Calculated properties

crystal; space group; system; theory; remark; result
Al3Li; Pm-3m, No. 221; N–vacancy complex (N_i–v_Li); RPBE; "not checked against measurements; may not be converged with the cell's size"; "defect formation energy relative to the lowest-energy N site at the Al-rich limit where a native defect becomes spontaneous 0.51 eV; defect formation energy relative to the lowest-energy N site at the Li-rich limit where a native defect becomes spontaneous 0.84 eV; ΔEf relative to the most stable N site (midpoint chemical potentials) 0.67 eV"
Si2Zr; Cmcm, No. 63; off-center N on Si's site, 4c Si position, closest atom Si at 2.39 Å; RPBE; "not checked against measurements; only metastable, as the same atoms are lower as a pair"; "defect formation energy relative to the lowest-energy N site at the Zr-rich limit where a native defect becomes spontaneous 0.12 eV; defect formation energy relative to the lowest-energy N site at the Si-rich limit where a native defect becomes spontaneous 2.11 eV; ΔEf relative to the most stable N site (midpoint chemical potentials) 0.12 eV"